DFT results

In-Ga-Zn oxide (amorphous, 3:2:1 metal atomic ratio), Zn atom (bonded to 5 O; 3.16 Å from the defect) at interstitial H (charge +1; as a hydroxyl; nearest metals Ga at 2.5 Å, In at 2.6 Å, In at 2.7 Å, In at 2.8 Å and In at 2.8 Å) / DFT-r2SCAN (remark: such values missed their lab check; a learned potential made the glass; the sign means little, as η is near 1) / ⁶⁷Zn C_Q -14.2 MHz / EFG asymmetry parameter η 0.95
acac/NiAl(100) (Al-terminated), 1.49 nm² cell, acac: acetylacetonate / optB88-vdW//rev-vdW-DF2 (remark: not checked against measurements; at best metastable in rev-vdW-DF2; a forced packing, past saturation) / average formation energy ΔE_form per adsorbed species at 4.7 adsorbates/nm², with gaseous CH4, H2O and H2 as references 3.25 eV
InP (F-43m) with Ga replacing 3.12% of the In atoms (6.1×10²⁰ cm⁻³), ordered doping with neutral centers, lattice parameters constrained to undoped r2SCAN+rVV10 values, excluding spin-orbit coupling / LAK on r2SCAN geometries (remark: not checked against measurements) / v_doped/v_undoped (conduction band velocity, supercell folding corrected, at the filling level for one electron per dopant) 1 / Bloch character of the unfolded conduction band at the filling level for one electron per dopant atom 98 % / projection of the conduction band onto Ga atoms at the Fermi energy for one electron per dopant atom 2.2 % / host CB weight on the substitution site before doping (at EF for one electron per dopant) 1.9 %
In-Ga-Zn oxide (amorphous, 1:1:2 metal atomic ratio), In atom (bonded to 5 O; 2.66 Å from the defect) at interstitial H (charge +1; as a hydroxyl; nearest metals Zn at 2.5 Å, Zn at 2.5 Å, In at 2.7 Å, In at 2.7 Å and In at 2.7 Å) / DFT-r2SCAN (remark: not checked against measurements; a learned potential made the glass; includes a lasting rearrangement of the glass; without the cell's charged background, about 0.2 eV higher per unit of positive charge; with the core hole its sign may differ) / initial-state In 1s core-level shift (CLS) from the mean In binding energy in the defect-free film 0.04 eV / In 1s binding energy shift in the initial-state approximation, relative to the same atom without the defect 0.28 eV
α-cristobalite SiO2(101) surface with 4.9 single silanol groups per nm², band of the bend of OH bonded to Hf and Si (one mode per cell) at the reacting site after the step O-H* + HfCp(NMe2)3 → O-Hf(NMe2)3* + CpH, A_cell = 1.6 nm² / DFT-PBEsol (remark: not checked against measurements; the product may have lower forms; rough, from few k-points) / total in-plane IR intensity per cell (both components added) 170 km/mol
In-Ga-Zn oxide (amorphous, 2:1:2 metal atomic ratio), O atom (bonded to 4 Zn; 3.47 Å from the defect) at an O vacancy holding one H (charge -1; as H on metal; the missing O was bonded to 1 Ga and 3 Zn; nearest metals Zn at 1.7 Å, Ga at 2.1 Å, Zn at 2.5 Å, Zn at 2.8 Å and In at 2.8 Å) / DFT-r2SCAN (remark: not checked against measurements; a learned potential made the glass; it may ionize in a larger cell; metals trap two of the electrons, and in HSE06 such forms are almost never as stable as charge +1; without the cell's charged background, about 0.2 eV higher per unit of positive charge; with the core hole its sign may differ) / initial-state O 1s core-level shift (CLS) from the mean O binding energy in the defect-free film 0.08 eV / O 1s binding energy shift in the initial-state approximation, relative to the same atom without the defect -0.08 eV
reactant complex of the gas-phase abstraction Cu(acac)2 + O → Cu(CH3C(O)CHC(CH2)O)(acac) + OH, quartet; acac: acetylacetonate / r2SCAN-D4//ωB97X-D3(BJ) (remark: not checked against measurements) / enthalpy change from the free reactants at 298 K -16.6 kJ/mol
monoclinic HfO2 (P21/c), complex formed by substitutional titanium on the hafnium site and an oxygen vacancy (Ti_Hf–V_O), 4-coordinate O site, mean O–Hf bond length 2.20 Å, spin-only moments 1 μB (charge -1) and 2 μB (charge -2) / DFT-r2SCAN (remark: such energies were too low in their lab check) / vertical optical transition energy for electron ionization at q = -2 0.96 eV
amorphous In-Ga-Zn oxide (In:Ga:Zn = 1:2:1), O atom (bonded to 2 In and 2 Zn; 3.09 Å from the defect) at interstitial H (charge -1; as a hydroxyl; nearest metals Zn at 2.5 Å, Zn at 2.5 Å, Ga at 2.6 Å, Ga at 2.6 Å and Ga at 2.9 Å) / LAK on r2SCAN geometries (remark: such values missed their lab check; a learned potential made the glass; metals trap two of the electrons, and in HSE06 such forms are almost never as stable as charge +1; includes a lasting rearrangement of the glass) / ¹⁷O quadrupole coupling constant (C_Q) 3.36 MHz
gas-phase oxidative addition Ru(cymene) + HF → RuH(cymene)F, cymene: p-cymene / ωB97X-D3(BJ) / Hirshfeld charge of the ruthenium atom in the product 0.37 e
amorphous InGaO_x (In/Ga = 1/2), O atom (bonded to 3 Ga; 3.04 Å from the defect) at an O vacancy (charge 0; the missing O was bonded to 1 In and 2 Ga; nearest metals Ga at 1.5 Å, In at 1.9 Å, Ga at 2.4 Å, In at 3.2 Å and Ga at 3.6 Å) / DFT-r2SCAN (remark: such values missed their lab check; a learned potential made the glass) / ¹⁷O quadrupole coupling constant (C_Q) 5.47 MHz / EFG asymmetry parameter η 0.44
the reaction SiCl2I* → SiCl2* + I* on Sc/Si-terminated ScSi(010) (axes c < a < b) / harmonic transition-state theory on optB88-vdW//rev-vdW-DF2 (remark: the same calculation in rev-vdW-DF2 missed its lab check on barriers; further bonds break past the saddle) / decadic logarithm of the forward rate coefficient in s⁻¹ at 200 °C 11.6 / decadic logarithm of the forward rate coefficient in s⁻¹ at 300 °C 11.7 / decadic logarithm of the forward rate coefficient in s⁻¹ at 400 °C 11.8 / log10 of the backward rate constant in site⁻¹ s⁻¹ at 300 °C and unit coverages 0.7
the reactant complex of the gas-phase protolysis TaH3Cp2 + CH3SH → TaH3(CH3S)Cp + CpH, singlet / ωB97X-D3(BJ) / entropy change from the isolated reactants at 298 K and 1 bar -139.2 J/(mol K) / total Hirshfeld charge of the reactant 1 fragment 0.00 e
amorphous InZnO_x (In/Zn = 2/1), Zn atom (bonded to 4 O; 3.58 Å from the defect) at an O vacancy holding one H (charge +1; as H on metal; the missing O was bonded to 1 In and 2 Zn; nearest metals Zn at 1.9 Å, In at 1.9 Å, Zn at 2.4 Å, In at 3.4 Å and In at 3.5 Å) / LAK on r2SCAN geometries (remark: such values missed their lab check; a learned potential made the glass) / ⁶⁷Zn C_Q -15.8 MHz
gaseous GeCl3(hfac), name: trichloro(hexafluoroacetylacetonato)germane / ωB97M-V without VV10//ωB97X-D3(BJ) / permanent dipole moment 0.62 D
reaction Ir(C2H4)2(acac)* → Ir(CH3C(O)CC(CH3)O)(C2H4)2* + H* on Ir(111) precovered with 7.4 Si per nm², 1.61 nm² cell, acac: acetylacetonate / harmonic transition-state theory on rev-vdW-DF2 (remark: this method missed its lab check on clean surfaces' barriers; may be too fast, as any rise to the separated fragments isn't counted) / decadic logarithm of the forward rate coefficient in s⁻¹ at 200 °C -0.5 / decadic logarithm of the forward rate coefficient in s⁻¹ at 300 °C 1.8 / decadic logarithm of the forward rate coefficient in s⁻¹ at 400 °C 3.4 / log10 of the probability of reaction per surface impingement from the gas at 300 °C 0.0
short-circuited Mo(110)/Hf0.5Zr0.5O2(001)/Mo(110) capacitor with a polar Pca2_1 film, 8 cation planes thick, ordered alloy, bcc Mo strained to fit the film, abrupt single-domain model, polarization counted from cubic fluorite, with Mg in place of all the outermost cations and 1 O removed for each outermost cation at its top interface, polarized toward the top interface / RPBE on r2SCAN+rVV10 geometries (remark: not checked against measurements; the film became distorted at an interface) / out-of-plane electric field in the film (negative when opposite to the polarization) 4.0 MV/cm
ZnSe (F-43m) with 6.25% of the Se atoms replaced by Cl (1.4×10²¹ cm⁻³), neutral dopants arranged periodically, fixed undoped r2SCAN cell, without spin-orbit interaction / HSE06 on r2SCAN geometries (remark: not checked against measurements) / host-core-aligned shift of the valence band maximum (VBM) with doping -0.140 eV / remaining spectral weight at the top of the valence band 93 % / percentage contribution of chlorine to the valence band maximum (VBM) 1.1 % / ΔEC on doping (host-core aligned) -0.254 eV / unfolded weight at the conduction band edge Ec 98 % / atom-projected weight of Cl at the conduction band edge EC 2.7 %
V_As defect in the vicinity of the interface between Al2O3 and the Ga-terminated (001) surface of GaAs, depth 1.7 Å in GaAs from interface 1, upper cation-terminated GaAs(001)/Al2O3 interface / TASK (remark: one site in one model; a metastable level in HSE06; the defect moves or rebonds away from this site; includes a wider rearrangement of the stack; the same calculation in HSE06 missed its lab check) / thermodynamic charge-state transition energy (0/-1) from the valence band top of GaAs 0.67 eV / thermodynamic charge-state transition energy (-1/-2) from the valence band top of GaAs 0.96 eV
wurtzite-type AlN(0001) layer contacted on both sides by grounded HfN(110) electrodes, single-domain film of 8 cation layers, sharp interfaces, rocksalt HfN electrodes strained to the film lattice / PBEsol on r2SCAN+rVV10 geometries (remark: not checked against measurements) / out-of-plane electric field in the film (negative when opposite to the polarization) -5.7 MV/cm
a W vacancy near the interface of amorphous HfO2 on monolayer WS2, 3.1 Å into the monolayer WS2 from interface 2, at a site bonded to 6 S, Fermi level at the VBM of monolayer WS2, against bcc W / HSE06+D3(BJ) (remark: one site in one model; includes a wider rearrangement of the stack; not converged with the cell's size; a hybrid's energy for a metal is a doubtful reference; not checked against measurements) / E^f (q = +3) 5.95 eV
C in bcc Ta at the Σ = 3 symmetric tilt boundary, GB plane (111), rotation axis [1-10], solute coverage of one atom per 0.76 nm² / RPBE (remark: only its sign in r2SCAN was checked against measurements) / Rice-Wang change in cleavage work per impurity atom (negative when embrittling), impurity at its minimum-energy site on either cleaved surface 0.71 eV
Si-I, complex formed by a gallium substitutional and the nickel interstitial (Ga_Si–Ni_i), charge 0, spin 1/2, about Cs symmetry, nucleus: Ni with 5 Si at 2.31 to 2.36 Å and 1 Ga at 2.37 Å, part of the defect and with the most spin / DD-PBE0 on HSE06 geometries (remark: not checked against measurements) / eQV_zz/h for ⁶¹Ni -7.08 MHz
inward hopping of N at the Al termination of Al3Ti(110), 1.4 × 10¹⁴ N atoms/cm², from the preferred adsorption site to the preferred site up to 2.15 Å below the surface / rev-vdW-DF2 (remark: not checked against measurements) / overall classical barrier height (ZPE excluded) 0.93 eV / ZPE correction to Ea -0.03 eV / pre-exponential factor at 300 °C 8.7e+12 s⁻¹